Calculated properties

| crystal | symmetry | functional | result |
|---|---|---|---|
| CrO3 | Pmc21 | r²SCAN+rVV10 | c-axis hole effective mass 3.0 mₑ; effective mass of holes in the b direction 4.1 mₑ; a-axis hole mass m_h,a 8.3 mₑ |
| Au6AgCa2 | P-3m1 | r2SCAN | unscreened free-electron (Drude) plasma energy 5.04 eV; minimum Drude plasma frequency over polarization directions 4.35 eV; localized surface plasmon resonance quality factor −ε_1/ε_2 at 633 nm 1.2; α_s (opaque sample) 31 %; light transmittance τ_v of a 10 nm layer 40 %; energy width ΔE of the hyperbolic window 0.00 eV |
| AlCuCoZr | F-43m | r2SCAN | shortest Co–Al bond length 2.67 Å; shortest Cu–Al bond length 2.67 Å; shortest Zr–Co bond length 2.67 Å |
| Ru5V4Ti | P4/mmm | r2SCAN | Ti 3d PDOS per atom integrated over occupied states 2.8; centre of gravity of the occupied Ti 3d states with respect to the Fermi energy -2.97 eV; V 3d PDOS per atom integrated over occupied states 3.8; centre of gravity of the occupied V 3d states with respect to the Fermi energy -2.68 eV; Ru 4d PDOS per atom integrated over occupied states 7.3; centre of gravity of the occupied Ru 4d states with respect to the Fermi energy -3.49 eV |